orthorhombic GePbSi<sub>3</sub> (Imm2) by SOGGA -> formation energy 0.24 eV/atom
tetragonal InIr<sub>2</sub>Ti (P4/mmm) by PBEsol -> formation energy -0.54 eV/atom